Calculated properties

According to r2SCAN, Sr6N3BrF2 (P-3m1) has a mean Bader effective charge Q_B of Sr of 1.44 e, a mean Bader effective charge Q_B of N of -2.00 e, a mean Bader effective charge Q_B of Br of -0.84 e and a mean Bader effective charge Q_B of F of -0.91 e.

According to HSE06, KHg2PdBr8 (P-1) has a maximum absolute local magnetic moment on Pd (atomic-sphere integration) of 0.52 μB and a maximum absolute local magnetic moment on Br (atomic-sphere integration) of 0.14 μB.

According to r2SCAN, Ir2ZnB (Cmcm) has an interband imaginary permittivity ε″ at 0.5 eV of 36, an interband imaginary permittivity ε″ at 0.75 eV of 29, an interband imaginary permittivity ε″ at 1 eV of 19, an interband imaginary permittivity ε″ at 1.25 eV of 13, an interband imaginary permittivity ε″ at 1.5 eV of 11 and an interband imaginary permittivity ε″ at 2 eV of 14.

At the r2SCAN+rVV10 level, Au2HfTe3 (P2_1/m) shows a Te 5p electron count per atom (filled states) of 4.3 and an occupied Te 5p band center relative to the Fermi level of -3.60 eV.

According to r2SCAN, La2RhGa (P2_1/m) has an interband imaginary permittivity ε″ at 3 eV of 15 and an interband imaginary permittivity ε″ at 5 eV of 6.6.

According to r2SCAN+U, BaSrLaWO6 (P222) has a volume of 15.6 A^3/atom.

At the r2SCAN level, LaNiCN (P4/nmm) shows an absorption cross section per unit volume of a small sphere in water from 400 to 700 nm of 14 μm²/μm³ and an absorption cross section per unit volume of a small sphere in water from 700 to 1350 nm of 15 μm²/μm³.

According to r2SCAN, Fe4IrGa (P4/mmm) has a theoretical electronic band gap E_g with SOC included of 0.00 eV.